| Crystal | Case | Functional | Remark | Result |
|---|---|---|---|---|
| amorphous Al2O3 with 7.2 OH groups/nm² | surface Al atom (bonded to 4 O, and to N of the adsorbate; 1.7 Å below the adsorbate-free surface's top heavy atom) beside intact adsorbed SiH2(NEt2)2, coverage 0.45 per nm² | PBEsol ΔSCF on r2SCAN+rVV10 geometries | its lab check passed, but had no case like this; one small patch, and a learned potential made the glass; the surface is metastable, as it has a lower form | ΔBE(Al 2p3/2) vs. the substrate peak 0.55 eV |
| hydroxylated wz-ZnO(0001) (5.6 μ-OH nm⁻²) | Al atom (in C2H6Al; bonded to 2 C, and to 2 O of the surface) of reacted AlMe3 (split into C2H6Al (on O) and CH3 (on Zn)), coverage 0.92 per nm² | HSE06 ΔSCF on r2SCAN+rVV10 geometries | not checked against measurements; the slab has an unscreened polarization field; other products may be lower | binding-energy shift ΔE_B of the Al 2p3/2 level relative to Al with 3 C neighbors in gaseous Me3Al -3.30 eV |
| Ru(0001) slab with H adatoms in threefold fcc sites at full monolayer coverage | Al atom (in a molecule with no bond to the surface; bonded to O and 2 C) of intact adsorbed AlMe2(OiPr), coverage 0.99 per nm² | RPBE ΔSCF on r2SCAN+rVV10 geometries | not checked against measurements; at best metastable, as a reacted form is lower; a charge-transfer final state, so the main line may lie higher | core-level Al 2p3/2 binding-energy shift (relative to Al bonded to O and 2 C in gaseous AlMe2(OiPr), after adding the adsorbate-free surface's work function) -1.60 eV |
| hydroxylated anatase TiO2 (001) facet with 4.7 singly coordinated OH groups per nm² | Al atom (bonded to 3 C, and to O of the surface) of intact adsorbed AlMe3, coverage 0.78 per nm² | HSE06 ΔSCF on r2SCAN+rVV10 geometries | not checked against measurements; the real surface's full reconstruction is left out; at best metastable, as a reacted form is lower | binding-energy shift ΔE_B of the Al 2p3/2 level relative to Al with 3 C neighbors in gaseous Me3Al -1.98 eV |